- adsorbate-free Co(0001), reacted SiMe3Cl (split into C2H6Si (on Co), CH3 (on Co) and Cl (on Co)), adsorbate coverage of 1.19 per nm²: r2SCAN on r2SCAN+rVV10 geometries (remark: other products may be lower) adsorbate-modified work function 4.13 eV
- non-polar orthorhombic (Pbcn) HfO2 with Zr on 75% of the cation sites, with the dopants filling adjacent cation planes in turn, normal to the polar phase's c axis, Zr24Hf8O64 periodic cell, no epitaxial constraint, relaxed lattice: r2SCAN+rVV10 min(a_pc, b_pc, c_pc) 4.980 Å, intermediate pseudo-cubic cell parameter 5.202 Å, long-axis lattice parameter of the pseudocubic cell 5.676 Å